Simulation summary

Crystal; Space group; System; experimental value; Method; Remark; Static permittivity
NiAs-type BaO; P63/mmc; -1.2% uniaxial strain along [1-100]; unstrained BaO (cubic): static permittivity 34 (at 1 MHz); SG4; -; 27.4
monoclinic LiCu2VSeS3; No. 8; -; -; DFT-LDA; doubtful; 7.0
monoclinic Ba3Ca3Se5S; No. 8; -; -; r2SCAN meta-GGA; -; 12.2
tetragonal MgIn2GeN4; No. 121; -; -; DFT (PBEsol); doubtful; 11.6
rhombohedral Sr2CuO2I; No. 166; -; -; DFT (PBEsol); -; 8.1
trigonal BaPbWO6; No. 149; -; -; r2SCAN meta-GGA; -; 25.9
orthorhombic YTeF; No. 62; at the lattice parameters of YSeF; -; r2SCAN meta-GGA; -; 12.9
tetragonal Ga2Se2Te; No. 109; +4.5% biaxial (100) strain at constant perpendicular cell length; -; r2SCAN meta-GGA; -; 8.7
ZnIn2SnO6; R3; +2.4% uniaxial strain along [0001], other dimensions held; -; DFT (PBEsol); doubtful; 15.7
orthorhombic NaPtPS2O2; No. 46; -; -; r2SCAN meta-GGA; -; 6.2
TaNO; I41md; +1.5% biaxial strain in the (001) plane; -; DFT (PBEsol); -; 43.6
K2NiF4-type C2S; No. 139; -; -; r2SCAN meta-GGA; -; 14.8